{"formula": "Al2O3 on (001) germanium", "case": "Ge atom (bonded to 1 O at 1.84 Å and 3 Ge at 2.49 to 2.55 Å; 0.0 Å from the defect's centre; 0.3 Å into the Ge from the interface) at a Ge dangling bond (backed by three Ge) (charge +1; 0.3 Å into the Ge from the interface) in a stack", "xc": "HSE06 ΔSCF", "remark": "atoms' shifts narrowly missed their lab check; one small model of the interface; includes a wider rearrangement of the stack", "core-level Ge 2p binding-energy shift (relative to the mean line inside the Ge without the defect) [eV]": 0.81}
{"formula": "SiO2 on (001)-oriented Si0.75Ge0.25 strained to match the silicon lattice", "case": "Ge atom (bonded to 3 Si at 2.42 to 2.58 Å; 2.0 Å from the defect's centre; 6.3 Å into the Si0.75Ge0.25 from the interface) at a Ge vacancy (charge 0; 7.7 Å into the Si0.75Ge0.25 from the interface) in a stack", "xc": "r2SCAN ΔSCF on HSE06 geometries", "remark": "atoms' shifts narrowly missed their lab check; one small model of the interface; the alloy is an ordered stand-in", "core-level Ge 2p binding-energy shift (relative to the same atom without the defect) [eV]": -0.07}